{"formula": "Σ = 3 (111) boundary in elemental cobalt", "xc": "r2SCAN meta-GGA", "boundary energy [J/m²]": 0.151, "excess volume [Å]": -0.0170, "specific resistance [fΩ m²]": 0.2163}
{"formula": "O2 on a monolayer of Os on Co(0001) at +10% strain, with oxygen at 3/4 ML", "xc": "the mean of r²SCAN and BEEF-vdW", "O2 dissociation barrier [eV]": 0.78, "O2 dissociative adsorption energy [eV]": -2.87, "work function before O2 arrives [eV]": 6.21}
{"formula": "O2 on Os(0001) at -2.1% strain, with oxygen at 3/4 ML", "xc": "the mean of r²SCAN and BEEF-vdW", "O2 dissociation barrier [eV]": 0.89, "O2 dissociative adsorption energy [eV]": -1.91, "work function before O2 arrives [eV]": 6.22}
{"formula": "antimony interstitial at site 1 (3 Zr and 7 Si neighbours) in an amorphous Zr₀.₅₀Si₀.₅₀ contact layer on silicon (sample 2)", "xc": "PET-MAD (a learned potential, unrelaxed)", "segregation energy from the bulk [eV]": 2.48}
{"formula": "substitutional Sn on Ge site 8 of plane 5, with 1 Ge and 3 Si nearest neighbors, in wide sample 2 of an amorphous Ti₀.₅₀(Si,Ge)0.50 contact to Si₀.₅Ge₀.₅", "xc": "r²SCAN (our DFT code, on VASP's structure)", "segregation energy from the bulk [eV]": -0.0547, "shift of the electron barrier [eV]": -0.00521}
{"formula": "B-for-Si substitution in layer 4 of a-Ti₀.₅₀(Si,Ge)0.50/Si₀.₅Ge₀.₅ interface sample 14 (site 1, NN: 2 Ge + 2 Si)", "xc": "r²SCAN (VASP, relaxed)", "segregation energy from the bulk [eV]": -0.274, "shift of the electron barrier [eV]": 0.675, "volume added by the dopant [Å³]": -11.3}
{"formula": "interstitial In in the amorphous film of an a-Ti₀.₅₀Ge₀.₅₀/Ge contact (site 1, coordinated by 7 Ge, sample 4)", "xc": "r²SCAN (VASP, relaxed)", "segregation energy from the bulk [eV]": -0.0522, "shift of the electron barrier [eV]": -0.214, "volume added by the dopant [Å³]": 5.88}
{"formula": "a (11-24) grain boundary in Ru with S in hole 1 and S in hole 3", "xc": "PET-MAD (a learned potential)", "segregation energy per defect [eV]": -1.48, "boundary energy [J/m²]": 0.232, "excess volume [Å]": 0.981}